Computed values

bare amorphous Al2O3 substrate, surface O atom (bonded to H and 2 Al; level with the adsorbate-free surface's top heavy atom) beside reacted H2S (split into SH (on Al) and H (on O)), areal coverage of 0.90 per square nanometer
functional: r²SCAN+rVV10
remark: one small patch, and a learned potential made the glass; other products may be lower
r(O-H): 0.96 Å
d_min(O–Al): 1.83 Å
length of the longest oxygen–aluminum bond: 1.89 Å

TaNi2Te2 (No. 62), DFT-r2SCAN optimised structure, b_0 < a_0 < c_0
functional: GGA-PBEsol
remark: without dispersion, so weakly bound layers or chains may lie too far apart
Fermi velocity averaged over the Fermi surface: 3.47 ×10⁵ m/s